Computed values

DFT-LDA run on hexagonal gallium(II) telluride, two-dimensional structure, 1 layer thick finished: ionization energy = 5.38 eV [experimental value: GaTe (C2/m): ionisation energy = 4.95 eV]
DFT (PBE) run on SrIn2, (10-10) film, about 9 Å thick, with Bi for the outermost In (remark: doubtful) finished: density of electronic states g(E) within roughly 0.2 eV on either side of the Fermi level = 0.355 states/eV per atom
r2SCAN meta-GGA run on SnSi2Ge3N8 (Pm) finished: direction-averaged optical dielectric constant = 4.811
PET-MAD-S 1.6 (machine-learned potential) run on Hf2PbSi3N8 (C2) finished: ΔHf = -0.91 eV/atom